{"compound": "interfacial H at coincident Mo(110)/Ti(0001)", "system": "most stable site, 1 solute atom per 1.05 nm² of interface area, commensurate at 15:14 surface cells, rotation 0.4°, ε(Ti) = 1.4% and -0.6%", "method": "r2SCAN meta-GGA", "remark": "an idealized interface, with no sites tried inside the Ti; the partner has distorted", "smallest H-Ti spacing around the H solute [Å]": 1.87, "magnetic moment of the H solute (Hirshfeld) [μ_B]": 0.00, "Voronoi polyhedral volume of the H solute atom [Å³]": 10.5}
{"compound": "H interstitial at the coincidence-lattice interface between Al3Sc(111) and Ti(0001)", "system": "most stable site, 1 solute atom per 0.87 nm² of interface area, commensurate at 1:4 surface cells, rotation 0°, ε(Ti) = -1.6% and -1.6%", "method": "r2SCAN meta-GGA", "remark": "an idealized interface, with no sites tried inside the Ti", "smallest H-Ti spacing around the H solute [Å]": 1.86, "smallest H-Sc spacing around the H solute [Å]": 1.89, "magnetic moment of the H solute (Hirshfeld) [μ_B]": 0.00, "Voronoi polyhedral volume of the H solute atom [Å³]": 10.3}